{"formula": "cobalt(II) selenide", "sg": "P4/nmm, tetragonal", "case": "two-dimensional crystal, number of layers: 2", "xc": "PBE+D3(BJ)", "calculated bandgap energy [eV]": 0.00}